Simulation summary

[DFT (PBE)] In2ClBr in Amm2: hole effective mass (harmonic mean over directions) = 0.393 mₑ
[DFT (PBEsol)] cadmium zinc sulfide (Cd2ZnS3) in C2, (001) plane strained biaxially by +2%: hole effective mass (harmonic mean over directions) = 0.295 mₑ, energy relative to the unstrained structure = 4.294 meV/atom, average of the two in-plane principal stresses (tension taken as positive) = 1.591 GPa
[DFT (r2SCAN)] Sb2O5 in P21/c, (100) plane strained biaxially by +1.6% (remark: doubtful): hole effective mass (harmonic mean over directions) = 1.172 mₑ
[DFT (LDA)] GeBi2Sb2Te7 in P-3m1 (remark: doubtful: the gap is so narrow that the bands may be inverted): hole effective mass (harmonic mean over directions) = 0.072 mₑ
[r2SCAN+SOC] BaPbHf2O6 in P4/mmm, -2.4% biaxial strain in the (001) plane: hole effective mass (harmonic mean over directions) = 0.512 mₑ, energy relative to the unstrained structure = 21.44 meV/atom, average of the two in-plane principal stresses (tension taken as positive) = -10.51 GPa
[DFT (PBEsol)] indium gallium aluminum oxide (InGa2AlO6) in R3, (0001) plane strained biaxially by -3% (remark: doubtful): hole effective mass (harmonic mean over directions) = 2.574 mₑ
[GLLB-SC] sodium indium telluride (NaInTe2) in I4/mcm, under 1 GPa: hole effective mass (harmonic mean over directions) = 0.528 mₑ
[WC] scandium hafnium oxide (Sc2HfO5) in Cmc21, ε_[100] = -3.6%, uniaxial (remark: doubtful): hole effective mass (harmonic mean over directions) = 1.186 mₑ